(11-20) Cd2PCl surface (space group P3m1), t_film = 6.4 Å
functional: SCAN
remark: doubtful: it includes the strain energy of another functional's geometry
surface energy per unit area: 0.29 J m⁻²

(100) ordered NbAs0.5P0.5 surface (space group Pmm2), t_film = 8.4 Å
functional: DFT-PBEsol
surface energy per unit area: 2.65 J m⁻²

lautite (CuAsS) (space group Pnma), (010) slab, t_film = 5.7 Å
functional: DFT (LDA)
remark: doubtful: it includes the strain energy of another functional's geometry
surface energy per unit area: 0.54 J m⁻²

(11-20) LiCuS surface (space group P63/mmc), t_film = 5.8 Å
functional: DFT-PBE
surface energy per unit area: 0.51 J m⁻²

(100) Mn2RuGe surface (space group Ama2), t_film = 4.1 Å
functional: PET-OMat-S (machine-learned potential)
surface energy per unit area: 1.68 J m⁻²

(010) Ga2Al3NP4 surface (space group Cm), t_film = 7.4 Å
functional: DFT-PBE
remark: doubtful: it includes the strain energy of another functional's geometry
surface energy per unit area: 0.75 J m⁻²

(010) In3AlGaN2As3 surface (space group Cm), t_film = 5.8 Å
functional: PET-OMat-S+D3(BJ) (machine-learned potential)
surface energy per unit area: 0.81 J m⁻²

(010) ordered TiSi0.5Ge0.5 surface (space group C2/m), t_film = 3.6 Å
functional: DFT-PBEsol
surface energy per unit area: 1.75 J m⁻²